First-principles data

With r2SCAN, we obtain for a Ga atom (with a share of the trapped electrons; neighbours O at 1.77, 1.83 and 1.84 Å; nearest metal Zn at 2.75 Å; 1.71 Å from the defect) at an O vacancy (charge 0; the missing O was bonded to 1 In, 1 Ga and 1 Zn; nearest metals In at 1.6 Å, Ga at 1.7 Å, Zn at 1.8 Å, In at 3.7 Å and Zn at 4.0 Å) in amorphous InGaZnO4 of low density (4.75 g/cm³) (remark: a learned potential made the glass) a n_s(defect) − n_s(no defect) within the same atom's sphere of 0.05.